compound; case; method; remark; reacting Hf-S distance at the transition state [Å]; reacting Hf-O distance at the transition state [Å]; reacting O-Cu distance at the transition state [Å]
bare Cu(111); "reaction [C4H9S]* + Hf(OtBu)4 → OtBu* + [C4H9S]Hf(OtBu)3* (Hf(OtBu)4 = tetrakis(tert-butoxo)hafnium) at a full inhibitor layer of butanethiol (bound by BuSH → C4H9S* + ½ H2; 6.1 per nm²), 1.48 nm² cell"; r2SCAN+rVV10; "a surface atom is drawn up, over an unknown barrier; an inhibitor lifts off the surface, over an unknown barrier; an unconfirmed saddle"; 2.65; 3.00; 1.80